DFT results

free-standing (111) slab of monoclinic (P21/c) Hf0.5Zr0.5O2 with 5 cation layers, alternating planes of hafnium and zirconium, uptake of 6 H2O per 49 Å² cell on each face
functional: r²SCAN+rVV10
remark: not checked against measurements; some molecules are loosely bound and turn easily; sensitive to the arrangement of H
mean bond length of OH bound to 2 cations (at the face with the lower vacuum level): 2.13 Å
mean Bader charge of OH bound to 2 cations (at the face with the lower vacuum level): -0.68 e
mean Bader charge of H2O bound to no cations (at the face with the lower vacuum level): 0.00 e
mean bond length of H2O bound to 1 cation (at the face with the lower vacuum level): 2.30 Å
mean Bader charge of H2O bound to 1 cation (at the face with the lower vacuum level): 0.00 e